DFT results

When orthorhombic Sr2PtZn [Amm2] is calculated with r2SCAN meta-GGA, the a-axis length is 4.436 angstrom, the lattice parameter b is 4.524 angstrom and the unit-cell edge length c is 11.40 angstrom.
We ran r2SCAN meta-GGA on a zinc-on-cadmium substitution (next to 4 Te) in monoclinic Cd3Hg2Se2Te3 [Cm] (on 1 of 9 sublattice sites) and found that its a-axis length is 14.96 angstrom, its lattice parameter b is 4.524 angstrom, its unit-cell edge length c is 11.02 angstrom, its mean distance between the dopant and its 4 nearest neighbours is 2.652 angstrom and its lattice volume change on a per-atom basis is -1.404 %.
We ran r2SCAN meta-GGA on a gold-on-tin substitution in Sr2PbO4-type Cd2SnO4 (on 1 of 4 sublattice sites) and found that its a-axis length is 5.606 angstrom, its lattice parameter b is 9.853 angstrom, its unit-cell edge length c is 3.216 angstrom, its mean distance between the dopant and its 6 nearest neighbours is 2.106 angstrom and its lattice volume change on a per-atom basis is 0.037 %.
When trigonal Zr3Ti3NiSb2 [P31m] is calculated with r2SCAN meta-GGA, the a-axis length is 7.404 angstrom and the unit-cell edge length c is 3.680 angstrom.
We ran r2SCAN meta-GGA on triclinic Y6Ge2As3Se [P-1] and found that its a-axis length is 4.073 angstrom, its lattice parameter b is 8.342 angstrom and its unit-cell edge length c is 9.251 angstrom.
When Ti substituting for In in InAl2BN4 [P-42m] (1 in 8) is calculated with r2SCAN meta-GGA, the a-axis length is 4.389 angstrom, the unit-cell edge length c is 4.291 angstrom, the mean distance between the dopant and its 4 nearest neighbours is 1.888 angstrom and the lattice volume change on a per-atom basis is 0.828 %.
When monoclinic Ta5WC6 [C2/m] is calculated with r2SCAN meta-GGA, the a-axis length is 10.43 angstrom, the lattice parameter b is 3.147 angstrom and the unit-cell edge length c is 8.873 angstrom.
We ran r2SCAN meta-GGA on an arsenic-on-germanium substitution (site 3 of 3) in orthorhombic Ge3Si [Pmc21] (on 1 of 24 sublattice sites) and found that its a-axis length is 3.967 angstrom, its lattice parameter b is 6.836 angstrom, its unit-cell edge length c is 6.521 angstrom, its mean distance between the dopant and its 4 nearest neighbours is 2.464 angstrom and its lattice volume change on a per-atom basis is 0.416 %.
When As substituting for N (next to 4 Al) in ScAl3N4 [Amm2] (1 in 32) is calculated with HSE06 hybrid DFT, the a-axis length is 3.195 angstrom, the lattice parameter b is 6.441 angstrom, the unit-cell edge length c is 9.062 angstrom, the mean distance between the dopant and its 4 nearest neighbours is 2.323 angstrom and the lattice volume change on a per-atom basis is 2.437 %.
We ran r2SCAN meta-GGA on triclinic Ba3Au8Sn3 [P-1] and found that its a-axis length is 4.703 angstrom, its lattice parameter b is 9.206 angstrom and its unit-cell edge length c is 9.488 angstrom.
We ran r2SCAN meta-GGA on tetragonal Ta2WMo [P4/mmm] and found that its a-axis length is 3.223 angstrom, its unit-cell edge length c is 6.455 angstrom, its density ρ is 15.89 g cm⁻³, its mean nearest-neighbour distance is 2.790 angstrom and its minimum distance between any two atoms is 2.788 angstrom.
When orthorhombic HfFeIn5 [Pmmm] is calculated with r2SCAN meta-GGA, the a-axis length is 4.495 angstrom, the lattice parameter b is 4.495 angstrom and the unit-cell edge length c is 7.393 angstrom.